DD-r2SCAN predicts that a vacancy–gallium defect pair (V_{Al}–Ga_{Al}) in aluminum nitride (AlN) (N↑ − N↓ equivalent to 1 μB at q = -2 and 0 μB at q = -3, higher-lying local minimum at q = -2) (remark: such barriers missed their lab check, and real ones can be far lower) has a classical electron trapping barrier from configuration-coordinate potential energy curves, defect charge -2 before capture of 1.70 eV, a Marcus activation energy for electron capture by the defect in charge state -2 of 1.75 eV and a Marcus activation energy for hole capture by the defect in charge state -3 of 2.02 eV. HSE predicts that osmium incorporated on the indium sublattice (Os_{In}) in bixbyite indium(III) oxide [Ia-3] (at the In site with 6 O neighbors (average distance 2.18 Å), spin moment 3 μB in the +2 charge state and 2 μB in the +1 charge state) (remark: the host also self-traps holes; such barriers missed their lab check, and real ones can be far lower) has a classical barrier for hole capture at charge state +1 (configuration-coordinate diagram) of 0.64 eV and a Marcus activation energy for hole capture by the defect in charge state +1 of 0.65 eV. HISS predicts that Fe on Y's site in cubic Y2O3 [Ia-3] (on the Y site with 6 O neighbours at a mean 2.28 Å, net spin 4 μB at charge -1 and 3 μB at charge -2, in a metastable form at charge -1) (remark: a real capture probably passes through an excited state; such barriers missed their lab check, and real ones can be far lower) has a classical electron trapping barrier from configuration-coordinate potential energy curves, defect charge -1 before capture of 0.18 eV. DD-r2SCAN gives As on Si's site next to a vacancy of Si in 4H-SiC [P63mc] (on the hexagonal site of Si and the quasi-cubic site of Si, net spin 1 μB at charge -2 and 0 μB at charge -3, in a metastable form at charge -2) (remark: such barriers missed their lab check, and real ones can be far lower) a classical electron trapping barrier from configuration-coordinate potential energy curves, defect charge -2 before capture of 0.02 eV and a Marcus activation energy for electron capture by the defect in charge state -2 of 0.02 eV. r²SCAN predicts that a germanium–carbon defect pair (Ge_{Si}–C_{Si}) in beta-silicon nitride (spin state with total moment 1 μB for defect charge -1 and 0 μB for defect charge -2) (remark: such barriers missed their lab check, and real ones can be far lower) has a classical electron trapping barrier from configuration-coordinate potential energy curves, defect charge -1 before capture of 0.00 eV, a Marcus activation energy for electron capture by the defect in charge state -1 of 0.01 eV and a Marcus activation energy for hole capture by the defect in charge state -2 of 0.65 eV. HSE predicts that interstitial H in zinc-blende ZnS [F-43m] (net spin 1 μB at charge 0 and 0 μB at charge -1) (remark: one charge is never the lowest (negative U); such barriers missed their lab check, and real ones can be far lower) has a classical electron trapping barrier from configuration-coordinate potential energy curves, defect charge 0 before capture of 0.29 eV, a Marcus activation energy for electron capture by the defect in charge state 0 of 0.16 eV and a Marcus activation energy for hole capture by the defect in charge state -1 of 0.15 eV. HISS predicts that a vacancy–zirconium defect pair (V_{Ga}–Zr_{Ga}) in monoclinic gallium(III) oxide (first Ga site 4-coordinate by O, mean 1.84 Å, second Ga site 4-coordinate by O, mean 1.84 Å, spin-only moments 1 μB (charge +1) and 2 μB (charge 0), charge +1 in a higher-lying local minimum) (remark: it has rearranged away from the named sites; one charge is never the lowest (negative U); may be a broken-symmetry spin state; its two charges lie on unlike sites; from an extrapolated curve; such barriers missed their lab check, and real ones can be far lower) has a classical electron trapping barrier from configuration-coordinate potential energy curves, defect charge +1 before capture of 1.19 eV and a Marcus activation energy for electron capture by the defect in charge state +1 of 1.58 eV. DD-r2SCAN predicts that a hydrogen–fluorine defect pair (H_{i}–F_{O}) in ordered Hf0.5Zr0.5O2 [Pc] (1Hf+2Zr-coordinated O site (mean 2.11 Å), net spin polarization 0 μB in the 0 charge state and 1 μB in the -1 charge state) (remark: one charge is never the lowest (negative U); from an extrapolated curve; such barriers missed their lab check, and real ones can be far lower) has a classical electron trapping barrier from configuration-coordinate potential energy curves, defect charge 0 before capture of 0.00 eV and a Marcus activation energy for electron capture by the defect in charge state 0 of 0.00 eV. HSE predicts that As on O's site in monoclinic ZrO2 [P21/c] (on the O site with 3 Zr neighbours at a mean 2.09 Å, net spin 1 μB at charge +6 and 0 μB at charge +5, in a metastable form at charge +5) (remark: it has rearranged away from the named sites; one charge is never the lowest (negative U); an unsure charge correction; such barriers missed their lab check, and real ones can be far lower) has a classical electron trapping barrier from configuration-coordinate potential energy curves, defect charge +6 before capture of 1.70 eV and a Marcus activation energy for electron capture by the defect in charge state +6 of 1.38 eV. r²SCAN gives C on O's site in wurtzite ZnO [P63mc] (net spin 0 μB at charge +4 and 1 μB at charge +3) (remark: the same atoms are lower as another defect; one charge is never the lowest (negative U); an unsure charge correction; from an extrapolated curve; such barriers missed their lab check, and real ones can be far lower) a classical electron trapping barrier from configuration-coordinate potential energy curves, defect charge +4 before capture of 0.00 eV, a Marcus activation energy for electron capture by the defect in charge state +4 of 0.00 eV and a Marcus activation energy for hole capture by the defect in charge state +3 of 0.11 eV. r²SCAN gives C on O's site next to a vacancy of O in monoclinic HfO2 [P21/c] (on the O site with 4 Hf neighbours at a mean 2.20 Å and the O site with 3 Hf neighbours at a mean 2.08 Å, net spin 0 μB at charge +2 and 1 μB at charge +1, in a metastable form at charge +1) (remark: it has rearranged away from the named sites; one charge is never the lowest (negative U); one vibration describes it poorly; from an extrapolated curve; such barriers missed their lab check, and real ones can be far lower) a classical electron trapping barrier from configuration-coordinate potential energy curves, defect charge +2 before capture of 0.01 eV and a Marcus activation energy for electron capture by the defect in charge state +2 of 0.01 eV. HISS predicts that an oxygen substitutional (O_{C}) in carbon (C) [Fd-3m] (spin state with total moment 0 μB for defect charge +2 and 1 μB for defect charge +1) (remark: the carrier changes its orbital on the way; such barriers missed their lab check, and real ones can be far lower) has a classical barrier for hole capture at charge state +1 (configuration-coordinate diagram) of 0.00 eV. DD-r2SCAN gives a zinc–antimony defect pair (Zn_{Si}–Sb_{Si}) in silicon (Si) (spin state with total moment 1 μB for defect charge 0 and 0 μB for defect charge -1) (remark: the carrier changes its orbital on the way; from an extrapolated curve; such barriers missed their lab check, and real ones can be far lower) a classical electron trapping barrier from configuration-coordinate potential energy curves, defect charge 0 before capture of 0.85 eV and a classical barrier for hole capture at charge state -1 (configuration-coordinate diagram) of 0.18 eV. HISS predicts that silicon incorporated on the boron sublattice (Si_{B}) in cubic boron nitride (spin state with total moment 1 μB for defect charge 0 and 0 μB for defect charge -1) (remark: one charge is never the lowest (negative U); from an extrapolated curve; such barriers missed their lab check, and real ones can be far lower) has a classical electron trapping barrier from configuration-coordinate potential energy curves, defect charge 0 before capture of 0.49 eV, a Marcus activation energy for electron capture by the defect in charge state 0 of 0.39 eV and a Marcus activation energy for hole capture by the defect in charge state -1 of 1.01 eV. HISS gives oxygen incorporated on the arsenic sublattice (O_{As}) in gallium arsenide (GaAs) (spin state with total moment 1 μB for defect charge 0 and 0 μB for defect charge -1) (remark: one charge is never the lowest (negative U); one vibration describes it poorly; such barriers missed their lab check, and real ones can be far lower) a classical electron trapping barrier from configuration-coordinate potential energy curves, defect charge 0 before capture of 0.00 eV. HSE gives a zinc-site vacancy (V_{Zn}) in zinc telluride (ZnTe) (spin state with total moment 0 μB for defect charge 0 and 1 μB for defect charge -1) (remark: the spin is unsure; one vibration describes it poorly; such barriers missed their lab check, and real ones can be far lower) a classical electron trapping barrier from configuration-coordinate potential energy curves, defect charge 0 before capture of 0.09 eV. DD-r2SCAN gives Ni on Ti's site in rutile TiO2 [P42/mnm] (net spin 2 μB at charge +2 and 1 μB at charge +1) (remark: the same atoms are lower as another defect; the spin is unsure; one charge is never the lowest (negative U); depends on the cell's size; the host also self-traps holes; from an extrapolated curve; such barriers missed their lab check, and real ones can be far lower) a classical barrier for hole capture at charge state +1 (configuration-coordinate diagram) of 0.09 eV and a Marcus activation energy for hole capture by the defect in charge state +1 of 0.08 eV. DD-r2SCAN predicts that scandium incorporated on the lanthanum sublattice (Sc_{La}) in hexagonal lanthana (spin state with total moment 1 μB for defect charge +1 and 0 μB for defect charge 0) (remark: the host also self-traps holes; from an extrapolated curve; such barriers missed their lab check, and real ones can be far lower) has a classical barrier for hole capture at charge state 0 (configuration-coordinate diagram) of 0.00 eV. HSE gives a vacancy–nitrogen defect pair (V_{Zn}–N_{O}) in IGZO (InGaZnO4) [P2/m] (ordered-cation model, O site with local environment Ga×2, Zn×2, mean 1.99 Å, N↑ − N↓ equivalent to 2 μB at q = +1 and 1 μB at q = 0) (remark: one charge is never the lowest (negative U); such barriers missed their lab check, and real ones can be far lower) a classical electron trapping barrier from configuration-coordinate potential energy curves, defect charge +1 before capture of 0.10 eV and a classical barrier for hole capture at charge state 0 (configuration-coordinate diagram) of 0.22 eV. r²SCAN predicts that titanium incorporated on the silicon sublattice (Ti_{Si}) in disilicon dinitride oxide (Si2N2O) [Cmc21] (spin state with total moment 1 μB for defect charge -1 and 2 μB for defect charge -2) (remark: one charge is never the lowest (negative U); the spin is unsure; one charge would lose its carrier to a band; such barriers missed their lab check, and real ones can be far lower) has a classical electron trapping barrier from configuration-coordinate potential energy curves, defect charge -1 before capture of 0.33 eV. HSE predicts that a phosphorus–carbon defect pair (P_{Ge}–C_{Ge}) in germanium (Ge) (spin state with total moment 1 μB for defect charge 0 and 0 μB for defect charge -1) (remark: the pair isn't bound at some charges; from an extrapolated curve; such barriers missed their lab check, and real ones can be far lower) has a classical electron trapping barrier from configuration-coordinate potential energy curves, defect charge 0 before capture of 0.01 eV. HSE gives a phosphorus-on-indium antisite defect (P_{In}) in indium phosphide (InP) (N↑ − N↓ equivalent to 1 μB at q = +1 and 0 μB at q = 0, higher-lying local minimum at q = 0) (remark: such barriers missed their lab check, and real ones can be far lower) a classical electron trapping barrier from configuration-coordinate potential energy curves, defect charge +1 before capture of 0.00 eV, a Marcus activation energy for electron capture by the defect in charge state +1 of 0.00 eV, a classical barrier for hole capture at charge state 0 (configuration-coordinate diagram) of 1.30 eV and a Marcus activation energy for hole capture by the defect in charge state 0 of 0.90 eV. HISS gives an interstitial tungsten atom (W_{i}) in α-aluminum oxide (spin state with total moment 2 μB for defect charge +2 and 1 μB for defect charge +1) (remark: from an extrapolated curve; such barriers missed their lab check, and real ones can be far lower) a classical electron trapping barrier from configuration-coordinate potential energy curves, defect charge +2 before capture of 0.94 eV. HISS predicts that a vacancy–arsenic defect pair (V_{N}–As_{N}) in gallium nitride (GaN) (spin state with total moment 1 μB for defect charge +2 and 0 μB for defect charge +1) (remark: one charge is never the lowest (negative U); from an extrapolated curve; such barriers missed their lab check, and real ones can be far lower) has a classical barrier for hole capture at charge state +1 (configuration-coordinate diagram) of 0.01 eV. r²SCAN gives an arsenic-site vacancy (V_{As}) in c-boron arsenide (spin state with total moment 0 μB for defect charge +1 and 1 μB for defect charge 0) (remark: the same atoms are lower as another defect; such barriers missed their lab check, and real ones can be far lower) a classical barrier for hole capture at charge state 0 (configuration-coordinate diagram) of 0.74 eV and a Marcus activation energy for hole capture by the defect in charge state 0 of 0.83 eV. HSE predicts that iridium incorporated on the gallium sublattice (Ir_{Ga}) in gallium phosphide (GaP) (spin state with total moment 0 μB for defect charge +2 and 1 μB for defect charge +1) (remark: such barriers missed their lab check, and real ones can be far lower) has a classical barrier for hole capture at charge state +1 (configuration-coordinate diagram) of 0.00 eV and a Marcus activation energy for hole capture by the defect in charge state +1 of 0.00 eV.